the gas-phase reaction CoCp(C2H4)2 → CoCp(C2H4) + C2H4
functional: a collision-limit estimate on r²SCAN-D4//PBE0-D3(BJ)
remark: not checked against measurements
log10 of an upper bound on the high-pressure rate constant in s⁻¹ at 200 °C: 7.6
log10 of an upper bound on the high-pressure rate constant in s⁻¹ at 300 °C: 9.6
log10 of an upper bound on the high-pressure rate constant in s⁻¹ at 400 °C: 11.0

gas-phase ligand exchange between NbI5 and AlCl3 to form NbClI4 and AlCl2I
functional: ωB97X-D3(BJ)
length of the reacting Nb–I bond in the first reactant: 2.60 angstrom
Mayer bond order of the reacting Nb-I bond in the first reactant: 1.27
Hirshfeld charge of Nb in the first reactant: 0.46 e
length of the aluminum–chlorine bond that reacts in the second reactant: 2.07 angstrom
Mayer bond order (MBO) of the reactive Al–Cl bond in the second reactant: 1.27
q_Hirshfeld(Al) in reactant 2: 0.54 e

amorphous HfO2 surface with an OH density of 6.7 nm⁻², (cyclopentadienyl)tris(dimethylamido)hafnium adsorbed on a full inhibitor layer of aniline (bound by aniline + OH* → C6H6N* + H2O; 4.2 per nm²), 1.19 nm² supercell
functional: optB88-vdW//r²SCAN+rVV10
remark: not checked against measurements; one patch of a glass that a learned potential made
ΔE_ads for the molecularly adsorbed state (negative = stable): -0.96 eV

α-quartz SiO2, As_Si–O_i pair, net charge -1 e
functional: r2SCAN meta-GGA
net Bader charge of one oxygen atom located 3.0 Å from the centre of the defect: -1.61 e
net Bader charge of one oxygen atom located 3.1 Å from the centre of the defect: -1.60 e
net Bader charge of one oxygen atom located 3.2 Å from the centre of the defect: -1.60 e
net Bader charge of one oxygen atom located 3.3 Å from the centre of the defect: -1.61 e
net Bader charge of one oxygen atom located 3.4 Å from the centre of the defect: -1.62 e
Si Bader charge averaged over 2 atoms located 3.9 Å from the center of the defect: 3.22 e

gas-phase dissociation HfF4(OH2)⁺ (in loosely held pieces) → HfF3(OH2) + F⁺
functional: ωB97M-V//ωB97X-D3(BJ)
remark: not checked against measurements; DFT may falsely share the charge between the ion's pieces
reaction energy for dissociation at 0 K: 12.48 eV

Ta at the Σ5 (210)[001] symmetric tilt grain boundary in bcc Mo, 1.13 solute atoms per nm²
functional: r2SCAN meta-GGA
remark: this method missed its lab check
minimum segregation energy over all sites, relative to the most stable bulk Mo site (negative if bound): -0.13 eV

gaseous IrCl2Br, name: bromodichloroiridium
functional: r²SCAN-D4//ωB97X-D3(BJ)
remark: not checked against measurements
vertical ionisation energy (VIE): 9.20 eV
vertical electron affinity EA_v: 2.91 eV

SiH4(ad) + Cl(ad) → SiH3(ad) + HCl(ad) on IrSi(011) (Si termination, b < a < c)
functional: optB88-vdW//rev-vdW-DF2
remark: the same calculation in rev-vdW-DF2 missed its lab check
reaction barrier referenced to the separately adsorbed reactants: 1.39 eV

the gas-phase ion-pair formation e⁻ + CH2FCF3 → CF3CH2⁺ (rearranged) + F⁻ + e⁻, parent molecule: 1,1,1,2-tetrafluoroethane
functional: PBE0-D3(BJ)//ωB97X-D3(BJ)
remark: not checked against measurements
0 K thermochemical threshold energy: 10.31 eV

In2O3 in the amorphous state, In atom (bonded to 5 O; 3.37 Å from the defect) at interstitial H (charge -1; as H on metal; nearest metals In at 1.8 Å, In at 2.2 Å, In at 2.8 Å, In at 3.4 Å and In at 3.5 Å)
functional: r2SCAN meta-GGA
remark: not checked against measurements; a learned potential made the glass; usually not the lowest form at this charge; without the cell's charged background, about 0.2 eV higher per unit of positive charge; with the core hole its sign may differ
initial-state In 1s core-level shift (CLS) from the mean In binding energy in the defect-free film: -0.37 eV
initial-state In 1s core-level binding energy shift relative to the same atom in the defect-free structure: -0.08 eV

gaseous AlH2
functional: PBE0-D3(BJ)
d_Al-H (central atom-ligand bond): 1.601 angstrom
IAO charge on the central Al: 0.43 e
Bader partial charge on the Al centre: 1.45 e

amorphous In-Ga-Zn-O (In:Ga:Zn = 5:1:6), H atom (neighbours Zn at 1.63 Å (which has 3 O), Zn at 1.76 Å (4 O); nearest O at 2.37 and 2.42 Å) at interstitial H (charge 0; as H on metal; nearest metals Zn at 1.6 Å, Zn at 1.8 Å, Zn at 2.4 Å, Zn at 3.2 Å and Zn at 3.3 Å)
functional: r2SCAN meta-GGA
remark: a learned potential made the glass; the structure isn't a minimum in HSE06; this form is never the stable one in HSE06
A_iso(¹H): 308 MHz
principal hyperfine parameter A_ii of ¹H (smallest in magnitude): 306 MHz
principal hyperfine parameter A_ii of ¹H (second largest in magnitude): 308 MHz
¹H hyperfine coupling tensor principal component (largest in magnitude): 311 MHz